Computed values

r2SCAN+rVV10 gives orthorhombic Gd$_{2}$TiO$_{5}$ (Pnma, no. 62) (face: (1 0 1)) a surface energy of the most stable (101) termination of 1.32 J/m².